DFT results

HfZr2Ti3N6 in Cm, no. 8, substitutional S on the N site (next to 1 Hf, 3 Ti and 2 Zr), doped with 4.17% sulfur / r²SCAN / mean density of states in a window of roughly ±0.4 eV centred on EF 0.381 states/eV per atom
TaZrCu in I4mm, no. 107, neutral Ta antisite on the Zr site, simulation box of 27 atoms / PBEsol / mean density of states in a window of roughly ±0.4 eV centred on EF 0.892 states/eV per atom